When diamond (Fd-3m) with Ga on 3.12% of the C sites (5.5×10²¹ cm⁻³) (periodic array of neutral dopants, at the undoped r2SCAN lattice, site symmetry -43m) is calculated with r2SCAN (remark: not checked against measurements), the average first-shell distance around gallium is 1.786 angstrom, the Ga off-center displacement is 0.00 angstrom and the average nearest-neighbor distance of the replaced atom in the undoped crystal is 1.541 angstrom.